Simulation summary

Q: What does r2SCAN give for an interface-adjacent O vacancy for o-Hf0.5Zr0.5O2(100) on a-SiO2 (orthorhombic Hf0.5Zr0.5O2 side, distance to interface 2 = 1.8 Å) (remark: one site in one model; a metastable level in HSE06; the same calculation in HSE06 missed its lab check)?
A: The position of the 0/-1 level above the valence-band top of orthorhombic Hf0.5Zr0.5O2 is 4.15 eV and the position of the -1/-2 level above the valence-band top of orthorhombic Hf0.5Zr0.5O2 is 4.10 eV.